DFT results

Q: What does DFT (LDA) give for W₃CoB₃ [Cmcm, No. 63]?
A: The D(E) averaged from about 0.4 eV below to about 0.4 eV above EF is 0.431 states/eV per atom.

Task: estimate the DFT (LDA) result for the (001) surface plane of Fe₂PdNi₆ [C2/m, No. 12] (21.4 Å thick film).
Answer: D(E) averaged from about 0.2 eV below to about 0.2 eV above EF 1.178 states/eV per atom, spin polarisation of the electronic states near the Fermi level -72.21 % and maximum site-projected spin moment 2.841 μ_B

Q: What does hybrid DFT (HSE06) give for a two-dimensional (2D) nanosheet of Sb₂CrS₆ [C2/m, No. 12] (1 monolayer)?
A: The D(E) averaged from about 0.2 eV below to about 0.2 eV above EF is 0.296 states/eV per atom, the spin polarisation of the electronic states near the Fermi level is -44.66 % and the maximum site-projected spin moment is 2.882 μ_B.

Task: estimate the r2SCAN+SOC result for LaPdSi [P2₁3, No. 198].
Answer: D(E) averaged from about 0.4 eV below to about 0.4 eV above EF 0.507 states/eV per atom

Q: What does DFT (PBEsol) give for the (100) surface plane of VGe₂ [I4/mmm, No. 139] (8.1 Å thick film)?
A: The magnetic moment per atom is 0.16 μ_B/atom.

Q: What does PBEsol+DMFT give for a substitutional silicon impurity at the platinum site (SiPt) (site 2 of 2) in FePt₃ [P4/mmm, No. 123] (1/24 substitution)?
A: The maximum PM-phase persistent d-shell moment is 2.908 μ_B and the maximum equal-time d-shell moment is 3.046 μ_B.

Task: estimate the DFT (r2SCAN) result for Ge substituting for Sn in inverse Heusler Mn2RuSn [F-43m] (1 in 8) (remark: doubtful: the run may have ended in a false, metastable or unconverged electronic or spin state).
Answer: D(E) averaged from about 0.4 eV below to about 0.4 eV above EF 0.435 states/eV per atom, spin polarisation of the electronic states near the Fermi level 15.46 %, total spin magnetic moment of the cell 63.98 μ_B and maximum site-projected spin moment 4.000 μ_B

Task: estimate the r2SCAN+SOC result for Sr substituting for La in LaGa2Al2 [I4/mmm] (1 in 9).
Answer: substitution energy E_sub 0.68 eV